Within LAK ΔSCF on r²SCAN geometries, a hydroxyl's O at interstitial H (charge -1; with two electrons trapped on metals) in amorphous phase of In-Ga-Zn-O with 2:3:1 cation stoichiometry (remark: a learned potential made the glass; without the cell's charged background, about 0.2 eV higher per unit of positive charge; some sites may ionize in a larger cell; some sites aren't minima in HSE06; some sites include a lasting rearrangement of the glass; most sites are probably less stable than at charge +1) is found to have an O 1s ⟨ΔEb⟩ over 34 sites (zero at the mean O binding energy of the film without defects) of 1.01 eV, a ΔBE(O 1s) relative to the O mean in the defect-free film (min of 34 sites) of 0.03 eV, a XPS binding-energy shift of O 1s from the oxygen average in the defect-free film (highest value among 34 sites) of 2.38 eV, a mean O 1s core-level binding-energy shift over the 3 sites bonded to 2 Ga (relative to the O mean in the defect-free film) of 1.35 eV, an O 1s core-level binding energy shift relative to the O average in the defect-free film, averaged over the 6 sites bonded to 2 In and 1 Ga of 1.54 eV and an O 1s core-level binding energy shift relative to the O average in the defect-free film, averaged over the 4 sites bonded to 2 In and 1 Zn of 0.74 eV.
Within HSE06 ΔSCF on r²SCAN+rVV10 geometries, an O atom (in C2H5O; bonded to C, and to Y of the surface; accepting 2 H bonds from O) of reacted EtOH (split into C2H5O (on Y) and H (on O)) on hydroxylated (111)-oriented slab of bixbyite Y₂O₃ with 3.1 bridged OH groups per nm² (coverage 0.52 × 10¹⁴ cm⁻²) (remark: not checked against measurements; other products may be lower) is found to have a ΔBE of O 1s vs. O bonded to H and C in gas-phase C2H5OH of -4.74 eV.